crystal  symmetry  case  functional  remark  result  expt.
AlMg2LiTe4  I-42m, tetragonal  -  HSE06  -  calculated least direct gap 3.35 eV; calculated band gap with spin-orbit coupling 3.08 eV  -
Ba2Sr2O7  Pmma, orthorhombic  -  HSE06  -  calculated band gap 4.49 eV  -
1T-hafnium ditelluride  P-3m1, trigonal  -  r²SCAN+D4  -  volume 31.5 Å³/atom  -
Mn2Bi3SbSeS7  Cm, monoclinic  -  r²SCAN+rVV10  -  lowest optical vibration at Γ 16 cm⁻¹  -
SnCuSc  P6_3mc, hexagonal  -  r2SCAN  -  volume 19.1 Å³/atom  -
Ga2CuLi4SbS8  P-42m, tetragonal  -  PBE0  -  net magnetic moment 0.00 μB/atom  -
sodium hexafluoroniobate (NaNbF6)  R-3, rhombohedral  -  G0W0 from r²SCAN (with r²SCAN's spin-orbit coupling added)  -  calculated least direct gap by G0W0 with spin-orbit coupling 10.14 eV; calculated excess of the least direct gap over the band gap by G0W0 with spin-orbit coupling 0.02 eV  -
Al2AcPrO6  R32, rhombohedral  ion: H, by: interstitial, directions: 3  a search for hops corrected in HSE06 (with a learned potential, which alone relaxed some or all structures)  here with no correction for the supercell's size  migration barrier for interstitial H in all three directions, by HSE06 0.27 eV  -
Sn2HgMg3Se8  C2/m, monoclinic  -  r²SCAN+rVV10  -  density 5.63 g/cm³; energy above competing phases 44 meV/atom; cohesive energy 3.29 eV/atom  -
Bi2Pb2O4Se  I4/mmm, tetragonal  orbitals: Bi O Pb Se  r²SCAN+rVV10  -  share of O p at the bottom of a free layer's empty states 6 %; share of Pb s at the bottom of a free layer's empty states 1 %; share of Pb p at the bottom of a free layer's empty states 5 %; share of Se s at the bottom of a free layer's empty states 6 %; share of Se p at the bottom of a free layer's empty states 0.00 %  -
In2ZnGe3O10  Amm2, orthorhombic  -  HSE06  -  calculated least direct gap 2.34 eV  -
BVO (BiVO4)  P-4, tetragonal  -  r2SCAN  -  density 6.89 g/cm³; energy above competing phases 30 meV/atom; cohesive energy 5.14 eV/atom  BiVO4 (pucherite, Pbcn): density = 6.57 g/cm³
Ti2FeCo3Ge2  Pn-3m  neutral Fe vacancy, Fe-rich  r2SCAN  -  formation energy -0.32 eV  -
perovskite NbCaO3  -  (120) slab  r2SCAN  -  work function 2.51 eV  -
Ir3Zr3SiB2  P-62m, hexagonal  -  r2SCAN  -  net magnetic moment 0.00 μB/atom  -
Pd3As2P4  Pbca, orthorhombic  (100) slab  r2SCAN  on (100), next to As  energy of H2S's fragments side by side in r2SCAN -1.39 eV  -
BaMgO2  P3121  -  HSE06  -  calculated least direct gap 4.88 eV; density 4.76 g/cm³; energy above competing phases 43 meV/atom  -
WTiSiO7  P2_1, monoclinic  -  r2SCAN  -  density 3.71 g/cm³; energy above competing phases 81 meV/atom; cohesive energy 6.47 eV/atom  -
W3MnMgN5  R3m, rhombohedral  -  r2SCAN  -  volume 10.0 Å³/atom  -
Tc6W42Si11  Pm, monoclinic  -  r2SCAN  -  shear modulus 164 GPa; Young's modulus 414 GPa  -
α-P4S4  C2/c  -  r²SCAN+rVV10  -  bulk modulus 13 GPa  -
AuCuTbAs2  P3m1, trigonal  -  r2SCAN  -  density 9.38 g/cm³; energy above competing phases 117 meV/atom; states at Fermi level 0.38 per eV per atom  -
VMg2BiO6  Pnma, orthorhombic  -  r2SCAN  -  volume 13.2 Å³/atom  -
Ru8Bi2BaO24  R-3, rhombohedral  -  r²SCAN+rVV10  -  shear modulus 39 GPa; Young's modulus 102 GPa  -
NbTaCs8As2S6  R3, rhombohedral  -  HSE06+D3  -  formation energy -1.17 eV/atom  -
SnHgCu2Se2S2  C2, monoclinic  (100) slab  r2SCAN  -  ionization energy 5.05 eV  -
Cs4Sc10O17  P2/m  -  a learned potential, on a structure that the potential relaxed and DFT didn't  -  volume by a learned potential, on a structure that it relaxed and DFT didn't 16.11 Å³ per atom; formation energy by a learned potential, on a structure that it relaxed and DFT didn't -3.394 eV per atom; energy above rivals by a learned potential, on a structure that it relaxed and DFT didn't 84 meV per atom  -
MgAg2GeO4  P2/m, monoclinic  -  r2SCAN  -  density 6.55 g/cm³; energy above competing phases -18 meV/atom; cohesive energy 4.38 eV/atom  -
HfY8N8F2  R3m, rhombohedral  -  r²SCAN+rVV10  -  volume 14.0 Å³/atom  -
tetragonal thallium indium diselenide  I4/mcm, tetragonal  -  LAK  -  net magnetic moment 0.00 μB/atom  -
Mg26NaSe26I  F-43m, cubic  -  HSEsol  -  formation energy -1.37 eV/atom  -
GaInN2  Pna2_1, orthorhombic  -  r2SCAN  -  formation energy -0.35 eV/atom  -